Simulation summary

Q: What does r2SCAN (VASP, relaxed, spin orbit: False) give for In at film void site 2 (neighbors Ti ×2, Si ×7) in a-Ti0.50Si0.50/Si contact stack sample #25?
A: The segregation energy from the bulk is -0.902 eV, the shift of the electron barrier is 0.171 eV and the volume added by the dopant is 15.6 Å³.